| crystal | case | theory | remark | result |
|---|---|---|---|---|
| an isolated pair of neutral Ne and Ir atoms | lowest electronic state found, relative to the separate atoms | scalar-relativistic r²SCAN | not checked against measurements; lacks spin-orbit coupling, which matters here | interatomic potential energy U(r) at r = 2.6 Å 0.084 eV; interatomic potential energy U(r) at r = 2.8 Å 0.032 eV |
| two-atom system of uncharged Ti and Os in free space | lowest electronic state found, relative to the separate atoms | scalar-relativistic LDA | not checked against measurements | interatomic potential energy U(r) at r = 0.7 Å 657.0 eV; interatomic potential energy U(r) at r = 0.8 Å 370.3 eV; interatomic potential energy U(r) at r = 0.9 Å 211.8 eV |
| an isolated pair of neutral Rb and Sr atoms | lowest electronic state found, relative to the separate atoms | scalar-relativistic MP2 | not checked against measurements | interatomic potential energy U(r) at r = 0.3 Å 8922.3 eV; interatomic potential energy U(r) at r = 0.35 Å 5992.4 eV; interatomic potential energy U(r) at r = 0.4 Å 4166.6 eV; interatomic potential energy U(r) at r = 0.5 Å 2238.4 eV; interatomic potential energy U(r) at r = 0.6 Å 1203.2 eV; interatomic potential energy U(r) at r = 0.7 Å 708.2 eV |
| two-atom system of uncharged Lu and Ir in free space | lowest electronic state found, relative to the separate atoms | scalar-relativistic CCSD(T) | not checked against measurements; lacks spin-orbit coupling, which matters here; less sure, as one determinant describes the pair poorly | interatomic potential energy U(r) at r = 1.2 Å 95.39 eV; interatomic potential energy U(r) at r = 1.3 Å 56.40 eV; interatomic potential energy U(r) at r = 1.4 Å 32.28 eV; interatomic potential energy U(r) at r = 1.5 Å 17.29 eV |
| two-atom system of uncharged Br and Ir in free space | lowest electronic state found, relative to the separate atoms | scalar-relativistic MP2 | not checked against measurements; lacks spin-orbit coupling, which matters here | interatomic potential energy U(r) at r = 1.1 Å 133.7 eV; interatomic potential energy U(r) at r = 1.2 Å 82.38 eV; interatomic potential energy U(r) at r = 1.3 Å 50.34 eV; interatomic potential energy U(r) at r = 1.4 Å 30.09 eV; interatomic potential energy U(r) at r = 1.5 Å 17.20 eV; interatomic potential energy U(r) at r = 1.6 Å 9.012 eV |
| two-atom system of uncharged Re and Hg in free space | lowest electronic state found, relative to the separate atoms | scalar-relativistic PBE0 | not checked against measurements; lacks spin-orbit coupling, which matters here | interatomic potential energy U(r) at r = 2 Å 5.610 eV; interatomic potential energy U(r) at r = 2.2 Å 2.325 eV; interatomic potential energy U(r) at r = 2.4 Å 0.878 eV; interatomic potential energy U(r) at r = 2.6 Å 0.260 eV; interatomic potential energy U(r) at r = 2.8 Å 0.005 eV |
| two-atom system of uncharged N and Rh in free space | lowest electronic state found, relative to the separate atoms | scalar-relativistic MP2 | not checked against measurements | interatomic potential energy U(r) at r = 0.45 Å 866.0 eV; interatomic potential energy U(r) at r = 0.5 Å 643.8 eV; interatomic potential energy U(r) at r = 0.6 Å 356.0 eV; interatomic potential energy U(r) at r = 0.7 Å 191.8 eV; interatomic potential energy U(r) at r = 0.8 Å 103.0 eV; interatomic potential energy U(r) at r = 0.9 Å 54.96 eV |
| an isolated pair of neutral B and Ni atoms | lowest electronic state found, relative to the separate atoms | scalar-relativistic Hartree-Fock | not checked against measurements | interatomic potential energy U(r) at r = 0.8 Å 50.76 eV; interatomic potential energy U(r) at r = 0.9 Å 29.83 eV; interatomic potential energy U(r) at r = 1 Å 18.43 eV; interatomic potential energy U(r) at r = 1.1 Å 11.98 eV; interatomic potential energy U(r) at r = 1.2 Å 8.186 eV; interatomic potential energy U(r) at r = 1.3 Å 5.711 eV |
| two-atom system of uncharged H and Na in free space | lowest electronic state found, relative to the separate atoms | scalar-relativistic ωB97M-V | not checked against measurements | interatomic potential energy U(r) at r = 0.05 Å 2337.9 eV; interatomic potential energy U(r) at r = 0.07 Å 1510.1 eV; interatomic potential energy U(r) at r = 0.1 Å 919.4 eV; interatomic potential energy U(r) at r = 0.125 Å 656.5 eV; interatomic potential energy U(r) at r = 0.15 Å 487.6 eV; interatomic potential energy U(r) at r = 0.2 Å 288.7 eV |
| two-atom system of uncharged Mo and W in free space | lowest electronic state found, relative to the separate atoms | scalar-relativistic ωB97M-V | not checked against measurements; lacks spin-orbit coupling, which matters here | interatomic potential energy U(r) at r = 1.8 Å -1.580 eV; interatomic potential energy U(r) at r = 2 Å -2.800 eV |
| two-atom system of uncharged Ar and Pd in free space | lowest electronic state found, relative to the separate atoms | scalar-relativistic ωB97M-V | not checked against measurements | interatomic potential energy U(r) at r = 0.25 Å 8761.4 eV; interatomic potential energy U(r) at r = 0.3 Å 5837.8 eV; interatomic potential energy U(r) at r = 0.35 Å 4014.7 eV; interatomic potential energy U(r) at r = 0.4 Å 2795.0 eV; interatomic potential energy U(r) at r = 0.45 Å 2010.1 eV; interatomic potential energy U(r) at r = 0.5 Å 1485.1 eV |
| two-atom system of uncharged P and V in free space | lowest electronic state found, relative to the separate atoms | scalar-relativistic r²SCAN | not checked against measurements; r2SCAN's free V atom has a configuration that isn't the lowest in CCSD(T) | interatomic potential energy U(r) at r = 1.4 Å 9.201 eV; interatomic potential energy U(r) at r = 1.5 Å 4.583 eV; interatomic potential energy U(r) at r = 1.6 Å 1.397 eV; interatomic potential energy U(r) at r = 1.8 Å -1.859 eV; interatomic potential energy U(r) at r = 2 Å -2.835 eV |
| two-atom system of uncharged Fe and Cs in free space | lowest electronic state found, relative to the separate atoms | scalar-relativistic MP2 | not checked against measurements | interatomic potential energy U(r) at r = 0.4 Å 4162.8 eV; interatomic potential energy U(r) at r = 0.45 Å 2973.5 eV; interatomic potential energy U(r) at r = 0.5 Å 2122.8 eV; interatomic potential energy U(r) at r = 0.6 Å 1145.6 eV; interatomic potential energy U(r) at r = 0.7 Å 672.2 eV; interatomic potential energy U(r) at r = 0.8 Å 413.6 eV |
| an isolated pair of neutral Na and K atoms | lowest electronic state found, relative to the separate atoms | scalar-relativistic LDA | not checked against measurements | interatomic potential energy U(r) at r = 0.4 Å 999.1 eV; interatomic potential energy U(r) at r = 0.45 Å 745.2 eV; interatomic potential energy U(r) at r = 0.5 Å 550.0 eV; interatomic potential energy U(r) at r = 0.6 Å 309.9 eV; interatomic potential energy U(r) at r = 0.7 Å 187.4 eV; interatomic potential energy U(r) at r = 0.8 Å 121.1 eV |
| two-atom system of uncharged Nb and Cs in free space | lowest electronic state found, relative to the separate atoms | scalar-relativistic ωB97M-V | not checked against measurements | interatomic potential energy U(r) at r = 2.4 Å 0.414 eV; interatomic potential energy U(r) at r = 2.6 Å -0.166 eV; interatomic potential energy U(r) at r = 2.8 Å -0.561 eV |
| an isolated pair of neutral Sr and Cs atoms | lowest electronic state found, relative to the separate atoms | scalar-relativistic PBE0 | not checked against measurements | interatomic potential energy U(r) at r = 0.35 Å 8150.6 eV; interatomic potential energy U(r) at r = 0.4 Å 5583.3 eV; interatomic potential energy U(r) at r = 0.45 Å 3989.9 eV; interatomic potential energy U(r) at r = 0.5 Å 2962.8 eV; interatomic potential energy U(r) at r = 0.6 Å 1728.1 eV; interatomic potential energy U(r) at r = 0.7 Å 1025.1 eV |
| two-atom system of uncharged B and Cu in free space | lowest electronic state found, relative to the separate atoms | scalar-relativistic LDA | not checked against measurements | interatomic potential energy U(r) at r = 0.8 Å 51.43 eV; interatomic potential energy U(r) at r = 0.9 Å 29.89 eV; interatomic potential energy U(r) at r = 1 Å 17.40 eV; interatomic potential energy U(r) at r = 1.1 Å 9.680 eV; interatomic potential energy U(r) at r = 1.2 Å 4.635 eV; interatomic potential energy U(r) at r = 1.3 Å 1.279 eV |
| two-atom system of uncharged O and Ag in free space | lowest electronic state found, relative to the separate atoms | scalar-relativistic Hartree-Fock | not checked against measurements | interatomic potential energy U(r) at r = 0.5 Å 761.5 eV; interatomic potential energy U(r) at r = 0.6 Å 414.0 eV; interatomic potential energy U(r) at r = 0.7 Å 234.2 eV; interatomic potential energy U(r) at r = 0.8 Å 139.2 eV; interatomic potential energy U(r) at r = 0.9 Å 85.61 eV; interatomic potential energy U(r) at r = 1 Å 53.54 eV |
| two-atom system of uncharged Cl and Y in free space | lowest electronic state found, relative to the separate atoms | scalar-relativistic CCSD(T) | not checked against measurements | interatomic potential energy U(r) at r = 0.7 Å 449.7 eV; interatomic potential energy U(r) at r = 0.8 Å 294.7 eV; interatomic potential energy U(r) at r = 0.9 Å 194.7 eV; interatomic potential energy U(r) at r = 1 Å 128.2 eV; interatomic potential energy U(r) at r = 1.2 Å 56.99 eV; interatomic potential energy U(r) at r = 1.3 Å 37.89 eV |
| an isolated pair of neutral Ar and Xe atoms | lowest electronic state found, relative to the separate atoms | scalar-relativistic Hartree-Fock | the same calculation in r2SCAN missed its lab check on noble gases' repulsion below 80 eV | interatomic potential energy U(r) at r = 3.25 Å 0.245 eV; interatomic potential energy U(r) at r = 3.5 Å 0.111 eV; interatomic potential energy U(r) at r = 3.75 Å 0.049 eV |
| two-atom system of uncharged Na and Tl in free space | lowest electronic state found, relative to the separate atoms | scalar-relativistic MP2 | not checked against measurements; lacks spin-orbit coupling, which matters here | interatomic potential energy U(r) at r = 0.9 Å 183.0 eV; interatomic potential energy U(r) at r = 1 Å 119.3 eV; interatomic potential energy U(r) at r = 1.1 Å 77.18 eV; interatomic potential energy U(r) at r = 1.2 Å 50.35 eV; interatomic potential energy U(r) at r = 1.3 Å 33.33 eV; interatomic potential energy U(r) at r = 1.4 Å 22.44 eV |
| two-atom system of uncharged Sn and I in free space | lowest electronic state found, relative to the separate atoms | scalar-relativistic LDA | not checked against measurements | interatomic potential energy U(r) at r = 2.4 Å -3.240 eV |
| two-atom system of uncharged K and Hf in free space | lowest electronic state found, relative to the separate atoms | scalar-relativistic ωB97M-V | not checked against measurements; lacks spin-orbit coupling, which matters here | interatomic potential energy U(r) at r = 2.8 Å 0.299 eV; interatomic potential energy U(r) at r = 3 Å 0.152 eV |
| two-atom system of uncharged N and Na in free space | lowest electronic state found, relative to the separate atoms | scalar-relativistic LDA | not checked against measurements | interatomic potential energy U(r) at r = 1.3 Å 5.753 eV; interatomic potential energy U(r) at r = 1.4 Å 3.763 eV; interatomic potential energy U(r) at r = 1.5 Å 1.834 eV; interatomic potential energy U(r) at r = 1.6 Å 0.569 eV; interatomic potential energy U(r) at r = 1.8 Å -0.744 eV; interatomic potential energy U(r) at r = 2 Å -1.429 eV |